formula	space group	system	theory	remark	result
atomic H adsorbed on Al-terminated θ-CuAl2(001) precovered with 4.1 C2H5 per nm²	-	1.46 nm² cell	r2SCAN+rVV10//rev-vdW-DF2	the same calculation in rev-vdW-DF2 missed its lab check on clean surfaces; the surface itself rearranges	formation energy w.r.t. H2 gas -0.31 eV; weakening of adsorption relative to the clean surface (positive if weaker) -0.23 eV
amorphous 10:1:1 indium-gallium-zinc oxide	-	O atom (bonded to 3 In; 3.42 Å from the defect) at interstitial H (charge +1; as a hydroxyl; nearest metals Ga at 2.4 Å, In at 2.6 Å, In at 2.9 Å, In at 3.1 Å and In at 3.3 Å)	DFT-r2SCAN	such values missed their lab check; a learned potential made the glass; includes a lasting rearrangement of the glass	¹⁷O quadrupole coupling C_Q (eQV_zz/h) 2.36 MHz; electric-field-gradient (EFG) asymmetry η 0.73
gaseous InCl2(NMe2)	-	name: dichloro(dimethylamido)indium	binary-encounter-Bethe (BEB) theory on Hartree-Fock orbitals with an ωB97M-V threshold	not checked against measurements	electron-impact ionization rate constant (Maxwellian EEDF, Te = 2 eV) 4.3e-16 m³/s; electron-impact ionization rate constant (Maxwellian EEDF, Te = 3 eV) 3.3e-15 m³/s; electron-impact ionization rate constant (Maxwellian EEDF, Te = 5 eV) 2.2e-14 m³/s; electron-impact ionization rate constant (Maxwellian EEDF, Te = 10 eV) 1.1e-13 m³/s
clean InP(110)	-	reaction HfCl4 → HfCl3* + Cl* (dissociative adsorption), 1.47 nm² supercell	HSE06-D3(BJ)//r2SCAN+rVV10	not checked against measurements	adsorption energy of the reactant before it reacts (negative values mean binding) -1.76 eV; E(product) − E(separated reactants) -1.39 eV
rhombohedral AlF3	-	substitutional gallium impurity at the aluminum site	DFT-r2SCAN	-	Bader charge on Ga for defect charge state q = 0 2.27 e; Bader charge on Ga for defect charge state q = -2 0.95 e
wurtzite AlN	P63mc	substitutional antimony impurity at the aluminum site	DD-RSH-CAM	a charge may not be stable	acceptor ionization energy (0/−1) 5.38 eV; (0/−1) charge transition level below the CBM 1.02 eV; (−1/−2) charge transition level above the VBM 5.41 eV; (−1/−2) charge transition level below the CBM 0.99 eV; (−2/−4) charge transition level above the VBM 6.27 eV; (−2/−4) charge transition level below the CBM 0.12 eV
amorphous SiO2 with 4.1×10¹⁴ OH/cm²	-	MoOCl4 adsorbed on a full inhibitor layer of (dimethylamino)trimethylsilane (bound by SiMe3(NMe2) + H* → SiC3H9* + C2H7N; 2.8 per nm²), surface cell area 1.45 nm²	optB88-vdW//r2SCAN+rVV10	not checked against measurements; one patch of a glass that a learned potential made; the slab has a lower form	energy change on adsorption of the intact molecule (negative if bound) -0.68 eV
gas-phase dissociative electron attachment e⁻ + NHSiMe3 → SiMe3 + NH⁻	-	parent molecule: trimethylsilylaminyl radical	ωB97M-V//ωB97X-D3(BJ)	not checked against measurements	thermochemical reaction threshold ΔE(0 K) 3.70 eV